First-principles data

Calculations on CsCuSe [Cmcm] (+2.4% uniaxial strain along [100], other dimensions held) with HSE06 yield a calculated band gap of 2.71 eV.

Calculations on ordered Mg0.4Cd0.6S [R-3m, No. 166] with SCAN0 yield a calculated smallest direct gap of 3.414 eV.

With SCAN+rVV10, we obtain for Hf3Te [Pm-3n, No. 223] an atomic volume of 20.6 Å³ per atom.

Calculations on Pt2Ge [P6_3/mmc, No. 194] with PBEsol (remark: without LO-TO splitting) yield a highest-frequency Γ mode without LO–TO splitting of 249 cm⁻¹.

Calculations on Ti3MnFe2 [P4/mmm] (at 2 GPa) with r2SCAN yield a relative volume change of -1.128 %.

With HSE06, we obtain for CsNaZnS2 [C2/c] a softest optical mode frequency at q = 0 (negative if unstable) of 31.72 cm⁻¹.

With PBEsol, we obtain for AlGa2N3 [P3m1, No. 156] ([0001] axis strained uniaxially by +1%) an atomic volume of 11.2 Å³ per atom.

With r2SCAN, we obtain for ZnCaBaTe3 [Cmcm, No. 63] a distance from zinc to the furthest atom in its first coordination sphere of 2.772 Å.

With PBEsol, we obtain for Ir2WV [Cmmm, No. 65] a softest optical mode frequency at q = 0 (negative if unstable) of 99.71 cm⁻¹, an e-ph coupling constant of 0.558 and an electronic mean free path at T = 300 K of 5.893 nm.

Calculations on MgCa [Cmmm, No. 65] with PET-OMAD-S (machine-learned potential) yield an atomic volume of 30.1 Å³ per atom.

Calculations on NiYP2 [I-4m2, No. 119] with HSE06 (remark: without LO-TO splitting) yield a highest-frequency Γ mode without LO–TO splitting of 402 cm⁻¹.

With WC, we obtain for V2HfC3 [P-3m1, No. 164] a calculated band gap of 0.00 eV.

With BEEF-vdW, we obtain for cubic antiperovskite Ca3GeO ([001] axis strained uniaxially by +0.75%) (remark: without LO-TO splitting) a highest-frequency Γ mode without LO–TO splitting of 321 cm⁻¹.

With PBEsol, we obtain for InTi3N [Pm-3m, No. 221] (ε_biax = -1% in the (001) plane) (remark: without LO-TO splitting) a highest-frequency Γ mode without LO–TO splitting of 623 cm⁻¹.

Calculations on W2ScCsO8 [P-3m1, No. 164] with r2SCAN yield an atomic volume of 20.0 Å³ per atom.

Calculations on Sc3NiAl3Si2 [P-62m] with MACE-MPA-0 (machine-learned potential) yield a second-order elastic constant C44 of 93.23 GPa, a ν (Hill average) of 0.220, a polycrystalline P-wave velocity of 7.256 km/s, a transverse elastic wave velocity in the polycrystal of 4.349 km/s and a Debye temperature ΘD from the average sound velocity of 563.5 K.

With PBEsol, we obtain for ScCuSe2 [P4/mmm, No. 123] a softest optical mode frequency at q = 0 (negative if unstable) of -88.68 cm⁻¹.

With PBEsol, we obtain for AlLi3Ba2 [Cm, No. 8] (in the unit cell of Ba2Zn3Al) (remark: doubtful) an e-ph coupling constant of 0.370 and an electronic mean free path at T = 300 K of 2.856 nm.

With HSE06, we obtain for Mg2SiTe4 [I-42m, No. 121] a calculated band gap of 2.36 eV.

Calculations on ordered LiBa0.5Ca0.5As [P-3m1, No. 164] with HSE06 yield an atomic volume of 23.6 Å³ per atom.

Calculations on PbMg2O4 [Fd-3m, No. 227] with PBEsol yield an average electron effective mass of 0.12 m₀.

Calculations on Mn3LiS4F2 [P-3m1, No. 164] ([11-20] axis strained uniaxially by -1%) with LDA yield a density of electronic states g(E) within roughly 0.2 eV on either side of the Fermi level of 0.397 states/eV per atom, an electron spin polarization in an energy window around EF of 63.77 % and a maximum atom-resolved spin moment of 4.205 Bohr magnetons.

With r²SCAN+rVV10, we obtain for PtRuW2 [Pmmm, No. 47] an enthalpy of formation of -0.12 eV/atom.

Calculations on Zn2HgCd3TeSe5 [Cm, No. 8] with PBEsol yield an atomic volume of 27.2 Å³ per atom.

Calculations on GaMg2AgO4 [I-42m, No. 121] (+2.25% shear, axes [001] and [100]) with r2SCAN yield a softest optical mode frequency at q = 0 (negative if unstable) of 88.63 cm⁻¹.

Calculations on ZnSe [P4_2/mnm, No. 136] with PBEsol yield an ω_max(Γ) of the simulation cell of 233.0 cm⁻¹.

Calculations on CdTe [Pmmn, No. 59] with DD-RSH-CAM yield a calculated band gap of 1.83 eV. When CdTe (phase not stated) is measured, the band gap is 1.44 eV (300 K, direct; zincblende and wurtzite not distinguished).

Calculations on Ni2BaP2 [I4/mmm, No. 139] (external pressure of 4.5 GPa) with CHGNet 0.3.0 (machine-learned potential) yield an atomic volume of 17.4 Å³ per atom.

Calculations on In2Y2Se [R-3m, No. 166] with PBEsol yield a second-order elastic constant C44 of 47.06 GPa, a direction-averaged Drude plasma frequency of 2.920 eV, a bare in-plane plasma frequency ωp,ab of 2.745 eV, a Drude ħω_p (c-axis component) of 3.241 eV, a ⟨ρλ⟩ (orientational average) of 35.33 10⁻¹⁶ Ω m² and a (ρλ)_ab of 38.31 10⁻¹⁶ Ω m².

Calculations on W2MoGeC4 [P3m1] with PBEsol yield a softest optical mode frequency at q = 0 (negative if unstable) of 45.67 cm⁻¹.

With BLYP, we obtain for ZnAu2GeTe4 [I-4, No. 82] a calculated band gap of 0.00 eV.

With HSE06, we obtain for ordered RbBr0.75I0.25 [Cmmm, No. 65] (remark: doubtful) a harmonic mean of the directional hole effective masses of 1.885 m₀.